Formula  Method  Remark  Activation energy from the adsorbed reactant [eV]
the reaction AlH(CH3)2Cl* → AlH(CH3)Cl* + CH3* on Al-terminated γ-TiAl(110)  optB88-vdW//rev-vdW-DF2  the same calculation in rev-vdW-DF2 missed its lab check; a bond is so stretched that an adsorbate may be little more than its pieces; a lower path, on which other bonds change too, may exist; further bonds break past the saddle  0.25